Calculated properties

Crystal & Case & Method & Remark & Result \\
\hline
the reaction Ti(CH3)2Cp2* → Ti(cyclo[CCHCHCHCH])(CH3)2(Cp)* + H* on Al-terminated Al3Ti(110) & - & optB88-vdW//rev-vdW-DF2 & the same calculation in rev-vdW-DF2 missed its lab check; it probably has a faster way to split & activation barrier from the adsorbed reactant 1.24 eV; energy of the transition state relative to the gas-phase reactant 0.49 eV \\
bare CaO(100) & reaction Ca(acac)* + Hacac(g) → Ca(acac)2* + H* (on O) at a top Ca atom (originally bonded to 5 O), 1.37 nm² cell & r²SCAN+rVV10 & not checked against measurements & reaction energy of the ligand's uptake -2.17 eV \\